At the LAK on r2SCAN geometries level, an O atom (bonded to 3 Ga; 3.31 Å from the defect) at an O vacancy with one H 2.3 Å away (charge -1; as H on metal; the missing O was bonded to 1 In, 2 Ga and 1 Zn; the metals nearest to the vacant site are Ga at 1.6 Å, In at 1.7 Å, Ga at 2.5 Å, Zn at 2.6 Å and In at 3.7 Å) in non-crystalline In–Ga–Zn oxide with [In]:[Ga]:[Zn] = 1:2:1 (remark: such values missed their lab check; a learned potential made the glass; metals trap two of the electrons, and in HSE06 such forms are almost never as stable as charge +1) shows a ¹⁷O quadrupolar coupling constant C_Q of 4.94 MHz.

According to LAK on r2SCAN geometries, an O atom (bonded to 2 In and 1 Ga at 1.81 to 2.17 Å) in amorphous oxide of In and Ga in the atomic ratio 1:1 (sample 5, generated by quenching, no defect introduced) (remark: such values missed their lab check; a learned potential made the glass) has a ¹⁷O quadrupolar coupling constant C_Q of 4.62 MHz.

At the HSE06 on r2SCAN geometries level, an O atom (bonded to 2 Ga and 1 Zn; 2.43 Å from the defect) at an O vacancy with one H 2.0 Å away (charge -1; as H on metal; the missing O was bonded to 2 Ga and 2 Zn; the metals nearest to the vacant site are Ga at 1.5 Å, Zn at 1.6 Å, Ga at 2.0 Å, Zn at 2.7 Å and Zn at 2.8 Å) in amorphous Ga-Zn oxide (Ga:Zn = 2:1) (remark: such values missed their lab check; a learned potential made the glass; metals trap two of the electrons) shows a ¹⁷O quadrupolar coupling constant C_Q of -2.85 MHz.

According to r2SCAN with semicore states, an O atom (bonded to 3 In and 1 Zn at 1.93 to 2.23 Å) in amorphous In-Zn oxide (In:Zn = 2:1) (defect-free, quenched sample 6) (remark: such values missed their lab check; a learned potential made the glass) has a ¹⁷O quadrupolar coupling constant C_Q of 1.87 MHz.

According to LAK on r2SCAN geometries, an O atom (bonded to 1 Ga and 3 Zn; to 1 Ga and 2 Zn without the defect; 3.15 Å from the defect) at interstitial H (charge -1; as H on metal; nearest metals Zn at 1.6 Å, Zn at 1.7 Å, Ga at 2.8 Å, Ga at 3.3 Å and Zn at 3.4 Å) in amorphous Ga-Zn oxide (Ga:Zn = 1:1) (remark: such values missed their lab check; a learned potential made the glass; usually not the lowest form at this charge; includes a lasting rearrangement of the glass; the sign means little, as η is near 1) has a ¹⁷O quadrupolar coupling constant C_Q of -2.62 MHz.

At the LAK on r2SCAN geometries level, an O atom (bonded to 1 In and 2 Ga; to 1 In, 2 Ga and 1 Zn without the defect; 3.91 Å from the defect) at an O vacancy (charge 0; the missing O was bonded to 2 Ga and 1 Zn; nearest metals Ga at 1.6 Å, Zn at 1.7 Å, Ga at 2.2 Å, Ga at 2.6 Å and In at 3.3 Å) in non-crystalline In–Ga–Zn oxide with [In]:[Ga]:[Zn] = 1:4:1 (remark: such values missed their lab check; a learned potential made the glass) shows a ¹⁷O quadrupolar coupling constant C_Q of 4.59 MHz.

According to LAK on r2SCAN geometries, an O atom (bonded to 1 In, 2 Ga and 1 Zn; to 1 In and 3 Ga without the defect; 2.59 Å from the defect) at an O vacancy with one H 3.9 Å away (charge -1; as H on metal; the missing O was bonded to 1 In, 2 Ga and 1 Zn; the metals nearest to the vacant site are Zn at 1.5 Å, Ga at 1.8 Å, Ga at 2.1 Å, Zn at 2.6 Å and In at 3.6 Å) in non-crystalline In–Ga–Zn oxide with [In]:[Ga]:[Zn] = 2:3:1 (remark: such values missed their lab check; a learned potential made the glass; metals trap two of the electrons, and in HSE06 such forms are almost never as stable as charge +1; the sign means little, as η is near 1) has a ¹⁷O quadrupolar coupling constant C_Q of 4.03 MHz.

At the HSE06 on r2SCAN geometries level, an O atom (bonded to 4 In; 2.75 Å from the defect) at an O vacancy holding one H (charge +1; as H on metal; the missing O was bonded to 4 In; nearest metals In at 2.0 Å, In at 2.0 Å, In at 2.3 Å, In at 3.6 Å and In at 3.6 Å) in non-crystalline In–Ga–Zn oxide with [In]:[Ga]:[Zn] = 5:1:3 (remark: such values missed their lab check; a learned potential made the glass) shows a ¹⁷O quadrupolar coupling constant C_Q of 2.37 MHz.